| formula | system | theory | remark | avg. ICOHP(Si–Si) of intact backbonds before modification (lifted surface Si bound to 3 added F) [eV] | post-modification mean ICOHP of intact back-bonds to Si, for lifted surface Si bonded to 3 added F [eV] |
|---|---|---|---|---|---|
| HF-covered Si(111):H (one H atop each top-layer Si atom, 2.6 adsorbed HF per nm²) | 1.15 nm² cell | r2SCAN+rVV10 | a rebuilt layer, which a real surface needn't reach; from a provisional projection | -5.55 | -6.17 |